DFT results

## Ca1 Mn2 Si2 (I4/mmm, no. 139)
DFT-r2SCAN results
bulk modulus: 71 GPa

## As4 Cu4 O2 Y3 (I4/mmm, no. 139)
DFT-r2SCAN results
electrons per atom (filled shells, Y 4d): 1.6
band centre from the Fermi level (filled shells, Y 4d): -3.84 eV
electrons per atom (filled shells, Cu 3d): 9.7
band centre from the Fermi level (filled shells, Cu 3d): -3.37 eV
electrons per atom (filled shells, As 4s): 1.6
band centre from the Fermi level (filled shells, As 4s): -11.51 eV

## Ag2 Nb1 Zn3 (P4/mmm, no. 123)
DFT-r2SCAN results
plasma frequency: 6.05 eV
rms Fermi velocity: 7.60 ×10⁵ m/s
resistivity times mean free path: 11.2 ×10⁻¹⁶ Ω m²
lowest plasma frequency: 5.21 eV
highest plasma frequency: 6.43 eV
resistivity times mean free path along best axis: 10.3 ×10⁻¹⁶ Ω m²

## Br8 Ga2 In1 Tl1 (I$\bar{4}$m2, no. 119)
r2SCAN+rVV10 shifted to the HSE06 gap results
onset of direct absorption at 1 per μm: 3.38 eV
calculated onset above band gap: 0.00 eV
onset of direct absorption at 10 per μm: 3.51 eV
direct absorption at 589 nm: 0.00 per μm
efficiency of an ideal solar cell 0.5 μm thick by direct absorption: 1.8 %

## Mo4 Nd2 O15 (P$\bar{1}$, no. 2)
DFT-r2SCAN results
nearest neighbours (Mo–O): 1.72 Å
nearest neighbours (Nd–O): 2.35 Å

## H2 I3 Rb3 (P$\bar{1}$, no. 2)
r2SCAN+rVV10 results
nearest neighbours (H–H): 0.75 Å
nearest neighbours (Rb–H): 2.90 Å
nearest neighbours (H–I): 2.94 Å
nearest neighbours (Rb–I): 3.62 Å

## Pd2 Rh1 (Immm, no. 71)
DFT-r2SCAN results
absorption of a small sphere in water (400 to 700 nm): 11 μm²/μm³
absorption of a small sphere in water (700 to 1350 nm): 2.4 μm²/μm³

## Cs2 Cu3 F12 Zr1 (R$\bar{3}$m, no. 166)
DFT-r2SCAN results
elastic constant (C11): 81.6 GPa
elastic constant (C12): 31.2 GPa
elastic constant (C13): 21.1 GPa
elastic constant (C33): 54.5 GPa
elastic constant (C44): 14.1 GPa
elastic constant (C14): -1.3 GPa

## B2 Ba1 O6 Sc1 (C2/c, no. 15)
DFT-r2SCAN results
hole mass (at 3° from a): 3.5 m_e
hole mass (along b): 7.1 m_e
hole mass (at 3° from the normal to the ab plane): 7.9 m_e

## Ga1 Sc5 Zn4 (P4/mmm, no. 123)
DFT-r2SCAN results
elastic constant (C11): 119 GPa
elastic constant (C12): 64.5 GPa
elastic constant (C13): 65.9 GPa
elastic constant (C33): 119 GPa
elastic constant (C44): 77.4 GPa
elastic constant (C66): 76.5 GPa

## Ge3 Y2 Zn1 (Pnma, no. 62)
DFT-r2SCAN results
resistivity times mean free path along worst axis: 80.0 ×10⁻¹⁶ Ω m²

## K2 O4 Sn1 Zn1 (I$\bar{4}$, no. 82)
DFT-r2SCAN results
electron density of states mass: 0.40 m_e
effective density of conduction states at 300 K: 6.3e+18 per cm³
distance to the next conduction band: 4.18 eV
hole mass: 2.0 m_e
hole density of states mass: 1.9 m_e
effective density of valence states at 300 K: 6.8e+19 per cm³

## In1 Pt1 Zn2 (P6$_{3}$/mmc, no. 194)
DFT-r2SCAN results
interband ε2 (3 eV): 15
interband ε2 (5 eV): 5.9

## Au7Zn2Al2 (Imm2)
DFT-r2SCAN results
states at Fermi level with spin-orbit coupling: 0.24 per eV per atom

## Hf1 Pd5 Sc4 (P4/mmm, no. 123)
DFT-r2SCAN results
colour CIELAB (L*): 71
colour CIELAB (a*): 8
colour CIELAB (b*): 30
colour CIELAB (C*): 31

## In2 O3 (Pbca, no. 61)
DFT-r2SCAN results
elastic constant (C11): 298 GPa
elastic constant (C12): 119 GPa
elastic constant (C13): 143 GPa
elastic constant (C22): 259 GPa
elastic constant (C23): 126 GPa
elastic constant (C33): 260 GPa

## F12 Ta2 V1 (P$\bar{1}$, no. 2)
r2SCAN+U+rVV10 results
field gradient Vzz (Ta): 5.34 ×10²¹ V/m²
field gradient's asymmetry (Ta): 0.39
quadrupole coupling size (Ta): 410 MHz
highest NQR line (Ta): 86.4 MHz
field gradient Vzz (V): -0.53 ×10²¹ V/m²
field gradient's asymmetry (V): 0.66

## Y8PTe4Se3 (R-3m)
r2SCAN+rVV10 results
colour CIELAB (L*): 63
colour CIELAB (a*): 9
colour CIELAB (b*): 18
colour CIELAB (C*): 20

## Co2 La3 Zn2 (C2/m, no. 12)
DFT-r2SCAN results
volume: 24.1 Å³ per atom

## Li2CrV3O8 (C2/c)
r2SCAN+U results
mean electron effective mass: 2.70 electron masses

## Cs2K2Au2O (C2/m)
DFT-r2SCAN results
mean electron effective mass: 0.47 electron masses

## Ba1 Np1 Pd1 S3 (P2$_{1}$/m, no. 11)
DFT-r2SCAN results
mean Bader charge (Ba): 1.47 e
mean Bader charge (Pd): 0.00 e
mean Bader charge (Np): 1.92 e
mean Bader charge (S): -1.13 e

## rutile GeO$_{2}$ (P4$_{2}$/mnm, no. 136)
DFT-r2SCAN results
gap slope with pressure: 50.7 meV/GPa
calculated gap slope with log volume: -12.4 eV
calculated least direct gap slope with log volume: -12.4 eV
hydrostatic bulk modulus: 245 GPa
experimental value: bulk modulus 265 GPa (rutile type, K' fixed at 4, high-pressure X-ray diffraction)

## TiNiP (P21/m)
DFT-r2SCAN results
unscreened plasma energy of free electrons: 1.74 eV
least unscreened plasma energy over polarisations: 1.61 eV
lowest plasmon: 20.87 eV
sunlight absorbed by an opaque piece: 48 %
daylight through a 10 nm film: 21 %
width of hyperbolic range: 0.00 eV